With N12, we obtain for the (100) face of FeNb2 in No. 139 (6.2-Å-thick slab) a density of states N(E) averaged over approximately EF ± 0.2 eV of 1.462 states/eV per atom, a spin polarisation of the electronic states near the Fermi level of -10.44 % and a largest local magnetic moment (spin contribution) of 1.938 μB.

With optB88-vdW, we obtain for the (100) face of Ni5Co in No. 65 (10.4-Å-thick slab) a density of states N(E) averaged over approximately EF ± 0.2 eV of 1.399 states/eV per atom, a spin polarisation of the electronic states near the Fermi level of -80.78 % and a largest local magnetic moment (spin contribution) of 1.881 μB.

With r²SCAN+SOC, we obtain for the (001) face of ScGe3 in No. 63 (7.6-Å-thick slab) a density of states N(E) averaged over approximately EF ± 0.2 eV of 0.351 states/eV per atom.

With HSE06, we obtain for the (100) surface of BaPdP in I41md (10.9 Å film) a density of states N(E) averaged over approximately EF ± 0.2 eV of 0.507 states/eV per atom.